Calculated properties

[r2SCAN meta-GGA] In6Mg6Sr [C2/m], neutral antisite In on the Mg sublattice (site 2 of 2), calculated in a cell of 26 atoms: mean outward NN displacement Δr around the defect = 0.044 angstrom, largest displacement magnitude among host-lattice atoms = 0.166 angstrom
[r2SCAN meta-GGA] Al3GaP3As [Amm2], neutral antisite P on the Al sublattice (next to 1 As and 3 P), calculated in a cell of 32 atoms: mean outward NN displacement Δr around the defect = 0.049 angstrom, largest displacement magnitude among host-lattice atoms = 0.147 angstrom
[DFT (PBEsol)] SnGe6 [P-1], neutral Ge vacancy (site 4 of 6), calculated in a cell of 28 atoms (remark: doubtful: a label or description may not fit the structure that was computed): mean outward NN displacement Δr around the defect = -0.587 angstrom
[r2SCAN meta-GGA] In3Ca7O2 [Cmmm], neutral O vacancy, calculated in a cell of 24 atoms: mean outward NN displacement Δr around the defect = 0.083 angstrom, largest displacement magnitude among host-lattice atoms = 0.131 angstrom
[r2SCAN meta-GGA] BaSb2P [C2/m], neutral Ba vacancy, calculated in a cell of 32 atoms: mean outward NN displacement Δr around the defect = -0.022 angstrom, largest displacement magnitude among host-lattice atoms = 0.216 angstrom
[r2SCAN meta-GGA] Al2Ga4PAs5 [P1], neutral antisite As on the Al sublattice (site 1 of 2), calculated in a cell of 24 atoms: mean outward NN displacement Δr around the defect = 0.132 angstrom, largest displacement magnitude among host-lattice atoms = 0.194 angstrom
[HSE06 hybrid DFT] MgCd2ZnO4 [P2/m], neutral Cd-on-Zn antisite, 32-atom cell: mean outward NN displacement Δr around the defect = 0.104 angstrom, largest displacement magnitude among host-lattice atoms = 0.109 angstrom
[DFT (PBEsol)] Sn3Ge5Se3Te5 [Pm], neutral Te vacancy (site 5 of 5), calculated in a cell of 32 atoms: mean outward NN displacement Δr around the defect = -0.462 angstrom, largest displacement magnitude among host-lattice atoms = 2.432 angstrom